Computed values

compound, symmetry, theory, cell volume per atom [Å^3/atom]
Tl2SiF6 (thallium(I) hexafluorosilicate), Fm-3m, r²SCAN+rVV10, 16.1
Nb6GaAl, Pm-3, r2SCAN, 17.3
Cu9Be4AuSi4B2S20, P1, r2SCAN, 16.3
Na3BSe3, P21/c, HSE06, 23.6